C interstitial solute at the 86° (8 -9 1 5)/(4 -3 -1 -15) asymmetric GB in hcp-Ru, site ranked 1 of 84 by stability with a machine-learned interatomic potential (1 = most stable), 0.97 solute atoms/nm²
functional: r2SCAN
shortest carbon-ruthenium distance: 2.08 Å
Bader charge on the carbon solute: -0.90 e
volume of the C solute's Voronoi cell: 9.7 Å3